Calculated properties

TiWCo5CuAl4 in Pmmm was studied in optPBE-vdW, where its calculated bandgap energy equals 0.00 eV.
Within HSE06 hybrid DFT, MgCdTe2 in Amm2 (+1% uniaxial strain along [010]) is found to have a calculated bandgap energy of 2.17 eV.
Within GGA-PBEsol, delafossite copper(I) aluminate in R-3m (uniaxial strain ε = +2% along [0001]) is found to have a calculated bandgap energy of 1.67 eV.
dilead silicate in Pmc2_1 (in the Pb2GeO4 lattice) was studied in HSE06 hybrid DFT, where its calculated bandgap energy equals 2.69 eV.